We ran r2SCAN meta-GGA on tetragonal cesium rubidium sulfide CsRb$_3$S$_2$ (P$\bar{4}$m2, #115) and found that its direction-averaged hole mass m$_h$ (harmonic mean) is 2.374 m_e.

When Zn4Se3S (P-43m) is calculated with DFT (PBEsol), the E$_{form}$ is -0.70 eV per atom.